Calculated properties

Within r2SCAN+rVV10, the band of the rock of CH3 bonded to Si (the 2nd highest in wavenumber of 3 such; one mode per cell) at the reacting site after the step O-H* + SiMe3(NEt2) → O-SiMe2(NEt2)* + CH4 on amorphous SiO2 with 4.1 OH per nm² (1.5 nm² cell) (remark: not checked against measurements; one small patch, and a learned potential made the glass; the product may have lower forms) is found to have an infrared band strength per cell for out-of-plane polarisation of 2.0 km/mol.